Calculated properties

DFT (LDA) predicts that a neutral sulfur vacancy (site 1 of 6) in rhombohedral Ge₃Bi₂S₆ in R3m (relative to the pure elements, supercell of 33 atoms) (remark: doubtful: it includes the strain energy of another functional's geometry) has a defect formation energy of 2.35 eV.
PBEsol+DMFT gives tetragonal NiAl₈ in I4/mmm a largest lasting magnetic moment of any d shell in the paramagnetic regime of 0.042 Bohr magnetons and a largest instantaneous d-electron local moment of 0.986 Bohr magnetons.